* Mo(110), with half a layer of O in threefold hollows (2×1), N atom (in C8H21N2Si; bonded to 2 C and Si; one of 2 alike) of reacted SiH2(NEt2)2 (split into C8H21N2Si (on O) and H (on Mo)), coverage 0.55 per nm²: RPBE ΔSCF on r2SCAN+rVV10 geometries (remark: its lab check passed, but had no case like this; other products may be lower) N 1s core-level binding energy relative to E_F (calibrated against one experimental peak) 398.18 eV
* clean β-Si3N4(10-10) slab, N atom (bonded to 2 H and C, and to Si of the surface) of intact adsorbed aniline, coverage 0.76 per nm²: r2SCAN ΔSCF on r2SCAN+rVV10 geometries (remark: its lab check passed, but had no case like this; at best metastable, as a reacted form is lower; a bond of the surface opens) N 1s core ionization energy (relative to the vacuum level of the surface with no adsorbate, calibrated using one experimental peak) 408.61 eV, E_B(N 1s) − E_B(substrate N 1s) 5.10 eV, initial-state N 1s chemical shift referenced to the substrate signal 4.13 eV, final-state contribution to the N 1s core-level shift relative to the substrate peak 0.97 eV
* unpassivated germanium (100) in the p(2×2) tilted-dimer structure, N atom (bonded to 2 C and Si) of intact adsorbed SiH3(NiPr2), coverage 0.78 per nm²: HSE06 ΔSCF on r2SCAN+rVV10 geometries (remark: its lab check passed, but had no case like this) N 1s core ionization energy (relative to the vacuum level of the surface with no adsorbate, calibrated using one experimental peak) 403.42 eV
* bare TiN (100) substrate, surface N atom (bonded to 5 Ti, and to Si of the adsorbate; 0.3 Å above the adsorbate-free surface's top heavy atom) beside intact adsorbed Si(OEt)4, coverage 0.86 per nm²: PBEsol ΔSCF on r2SCAN+rVV10 geometries (remark: its lab check passed, but had no case like this; the hole is probably overscreened in this small cell) N 1s core-level binding energy relative to E_F (calibrated against one experimental peak) 397.40 eV, E_B(N 1s) − E_B(substrate N 1s) -0.03 eV